First-principles data

zinc-blende SiC, Zn substituting for Si (ZnSi), 3C polytype, charge +1, spin 3/2, about Td symmetry, nucleus: Zn with 4 C at 2.07 Å, part of the defect, 2.07 Å from the atom with the most spin; r2SCAN on HSE06 geometries; quadrupole coupling constant of ⁶⁷Zn 0.00 MHz; ∫(ρ↑ − ρ↓) dV over the atom's Voronoi cell 0.217 electrons
amorphous HfSiO4, reaction Hf-O + HBr → Hf-Br + H-O of one molecule with one Hf-O bond, at one 2.11 Å bond picked as typical, with the attacked Hf bonded to 6 O, and the leaving O to 1 Si and 2 Hf at angles of 92° and 135° to the bond; r2SCAN+rVV10 (remark: not checked against measurements; a learned potential made the glass; the search is unsure in glasses with a metal); pre-reactive complex energy relative to the separated reactants (free molecule and empty glass) 1.47 eV
interstitial Au in amorphous InGaZnO4, lowest-energy site per supercell, averaged over supercells; HSE06 on r2SCAN geometries (remark: not checked against measurements; a learned potential made the glass); charge-state transition level (3+/+) referenced to the VBM 1.04 eV
adsorbate-free Ru(0001), C atom (in C7H9Ru; bonded to H, 2 C and Ru; one of 4 alike) of the adsorbed product of the step Ru(EtCp)2 → Ru(EtCp)* + EtCp*, coverage = 0.99/nm2; r2SCAN ΔSCF on r2SCAN+rVV10 geometries (remark: its lab check passed, but had no case like this; the product may have lower forms); C 1s binding energy (referenced to the Fermi level, calibrated to one measured line) 284.39 eV
F/W(100) with 5.0 F atoms nm⁻² adsorbed on the originally clean surface, reaction 1/2 F2(g) → F(surface), 0.80 nm² surface cell; rev-vdW-DF2//r2SCAN+rVV10 (remark: r2SCAN+rVV10 missed its lab check; r2SCAN+rVV10's magnetism here may be an artefact); average ΔE of reaction over the coverage range from zero to the present coverage -4.50 eV; mean ΔE_rxn from 2.5 nm⁻² up to this coverage -4.50 eV
gaseous CH2I, name: iodomethyl radical; binary-encounter-Bethe (BEB) theory on Hartree-Fock orbitals with an ωB97M-V threshold (remark: this method missed its lab check); maximum total electron-impact ionization cross section 7.96 Å²
amorphous ternary oxide containing indium and gallium in a mole ratio of 2 to 1, O atom (of a hydroxyl; neighbours In at 2.24 Å (which has 3 O), In at 2.29 Å (5 O), In at 2.33 Å (7 O); H at 0.994 Å; 0.99 Å from the defect) at interstitial H (charge -1; as a hydroxyl; nearest metals In at 2.6 Å, In at 2.6 Å, In at 2.6 Å, Ga at 2.8 Å and In at 2.9 Å); LAK on r2SCAN geometries (remark: such values missed their lab check; a learned potential made the glass; it may ionize in a larger cell; metals trap two of the electrons, and in HSE06 such forms are almost never as stable as charge +1); ¹⁷O NMR quadrupolar coupling parameter C_Q -4.87 MHz; EFG tensor asymmetry 0.08
Cl-covered Si(100)-p(2×1) with all dimers doubly occupied (one Cl per dimer Si), I atom (in I3Ti; bonded to Ti; one of 3 alike) of reacted TiI4 (split into ClI3Ti (with Cl from the slab, with no bond to the surface) and I (on Si)), coverage = 0.85/nm2; r2SCAN on r2SCAN+rVV10 geometries (remark: other products may be lower; less sure, as electrons probably drifted into a level that the hole pulls down); final-state partial charge on I from Bader analysis, including the charge of the core hole 0.18 e; change in adsorbate Bader electron population from the ground state to the core-hole state (overestimates electron transfer) 0.22
beta-Ga2O3, Mn substituting for Ga (MnGa), octahedral Ga site, charge state +1, 3 unpaired electrons, no free-carrier scattering, 1×10²⁰ cm⁻³, direction-averaged; r2SCAN + T-matrix and Boltzmann transport (remark: this method missed its lab check on dopants that give free carriers; the defect's scattering is probably a little low; leaves out scattering by the defect's spin or reorientation; probably a little high, from the phonon mesh); decrease in the lattice contribution to the thermal conductivity at 300 K 4.8 %; increase in inverse thermal conductivity at 300 K 2.7 m K/kW
amorphous SiO2 with 2.1 OSiMe3 and 2.1 OH per nm², surface C atom (bonded to 3 H, and to C of the adsorbate; 1.2 Å above the adsorbate-free surface's top heavy atom) beside reacted acetone (turned into C4H9O (with CH3 from the slab, on Si)), coverage 0.69 per nm²; r2SCAN on r2SCAN+rVV10 geometries (remark: one small patch, and a learned potential made the glass; the surface is metastable, as it has a lower form; other products may be lower); Q_Bader of C (ground state) 0.07 e; final-state partial charge on C from Bader analysis, including the charge of the core hole -1.08 e
Si dangling bond back-bonded to three Si atoms near the SiO2/Si(001) interface (model 3), 0.8 Å into the Si from interface 2, total charge 0, reaction: Si• + HCl → Si-Cl + H; DFT-r2SCAN (remark: one path at one site in one model; the start was held apart, and is no minimum; the released atom ends up bonded, not free; may include a change elsewhere in the stack; not checked against measurements); energy of the initial state with respect to the neutral dangling bond plus free HCl 0.82 eV
AlH2(iPr-amd) adsorbed on Co(0001), iPr-amd: N,N'-diisopropylacetamidinate; detailed balance with unit sticking on r2SCAN+rVV10//rev-vdW-DF2 (remark: the same calculation in rev-vdW-DF2 missed its lab check on binding energies); base-10 logarithm of the desorption rate constant in s⁻¹ at 300 °C -1.0; base-10 logarithm of the desorption rate constant in s⁻¹ at 400 °C 2.0
a-In2O3, O atom (bonded to 3 In at 2.03 to 2.12 Å), melt-quench model no. 6, without defects; HSE06 on r2SCAN geometries (remark: such values missed their lab check; a learned potential made the glass); ¹⁷O NMR quadrupolar coupling parameter C_Q 5.89 MHz
GaAlSb2 in P-4m2, Pt on Ga's site, an ordered alloy; DFT-HSE06 (remark: a lower state may be missing); photoluminescence linewidth at 300 K for recombination of a conduction-band electron with the defect in charge state 0 0.19 eV
gas-phase dissociative ionization e⁻ + Sc(NMe2)3 → Sc(NMe2)2⁺ + NMe2 + 2 e⁻; PBE0-D3(BJ)//ωB97X-D3(BJ) (remark: not checked against measurements); minimum energy thermochemically required for the reaction at 0 K 8.86 eV
the reaction Hf(N(CH3)2)3(NH2)* + H* → Hf(N(CH3)2)2(NH2)* + HN(CH3)2* on Hf/N-terminated HfN(100); r2SCAN+rVV10//rev-vdW-DF2 (remark: this method puts whole depositions too far uphill); reaction energy relative to isolated adsorbed species, without coadsorbate interactions 1.30 eV
antiferrodistortive SrTiO3, Pt substituting for Ti (PtTi), charge -1, spin 1/2, about C1 symmetry, nucleus: Pt with 6 O at 2.00 to 2.17 Å, part of the defect and with the most spin; PBEsol on HSE06 geometries (remark: some of the distortion may be the host's own); ∫(ρ↑ − ρ↓) dV over the atom's Voronoi cell 0.491 electrons
oxygen vacancy in amorphous In–Y–O (In:Y = 5:1), EF at the CBM, referenced to ½O2; HISS (remark: a learned potential made the glass; not checked against measurements); std. dev. of formation energy over sites, q = +2 0.54 eV
CoCp2 adsorbed on bare Al(111), coverage 0.91 per nm², intact; r2SCAN+rVV10; shortest non-bonded adsorbate C to surface Al distance 3.20 angstrom; largest change in Co-C bond length on adsorption -0.036 angstrom; largest change in carbon-carbon bond length on adsorption 0.011 angstrom
reaction AlH(CH3)2* → AlH(CH3)* + CH3* on Al-terminated RuAl(100) precovered with 2.5 acac per nm², 1.61 nm² cell, acac: acetylacetonate; RPBE//rev-vdW-DF2 (remark: the layer rearranges into a higher form than its reference, and a lower one may exist; the clean surface's cell may differ in width); change in transition-state energy from the clean surface, with both energies relative to the gas 1.19 eV
the aqueous cleavage of the Zr-N bond of ZrF3-NH2 (a cluster model of the oxidised surface of a nitride of Zr) by HCl, 3 further explicit waters, etchant at 1 mol/L, its parts already together, a path on which the metal first binds the new group; PBE0-D3(BJ)/SMD//B3LYP-D4 (remark: this method missed its lab check; the metal has fewer neighbors than in many solids, so may react far more easily than its film; the metal may hold too few waters; ωB97M-V's barriers on metals are below measured ones); Δ‡G at 25 °C (greatest increase from the reactants or any preceding local minimum) 47.0 kJ/mol; log10 of the reaction rate per bond in 1/s from the Eyring equation at 25 °C with the preassociated etchant complex at 1 M 4.6
amorphous ternary oxide containing gallium and zinc in a mole ratio of 1 to 1, Zn atom (neighbours O at 1.92, 2.09 and 2.11 Å; H at 1.71 Å; nearest metal Zn at 2.72 Å; 1.71 Å from the defect) at an O vacancy holding two H (charge 0; as two H on metals; the missing O was bonded to 1 Ga and 2 Zn; nearest metals Ga at 1.8 Å, Zn at 2.0 Å, Zn at 2.1 Å, Zn at 2.8 Å and Zn at 3.7 Å); DFT-r2SCAN (remark: not checked against measurements; a learned potential made the glass; with the core hole its sign may differ); initial-state Zn 1s core-level shift (CLS) from the mean Zn binding energy in the defect-free film 0.20 eV; ΔEB(Zn 1s, initial state) with respect to the same site in the defect-free cell 0.30 eV
amorphous ternary oxide containing indium and zinc in a mole ratio of 1 to 5, O atom (bonded to 4 Zn; 3.36 Å from the defect) at an O vacancy with one H 4.0 Å away (charge -1; as H on metal; the missing O was bonded to 4 Zn; the metals nearest to the vacant site are In at 1.9 Å, Zn at 2.0 Å, Zn at 2.0 Å, Zn at 2.0 Å and In at 3.2 Å); HSE06 on r2SCAN geometries (remark: such values missed their lab check; a learned potential made the glass; it may ionize in a larger cell; metals trap two of the electrons, and in HSE06 such forms are almost never as stable as charge +1); ¹⁷O NMR quadrupolar coupling parameter C_Q -2.11 MHz
gas-phase dissociative electron attachment e⁻ + RhCp(OH2) → Rh(OH2) + Cp⁻; CCSD(T)//ωB97X-D3(BJ) (remark: not checked against measurements; a ground state's spin is unsure); minimum energy thermochemically required for the reaction at 0 K 1.87 eV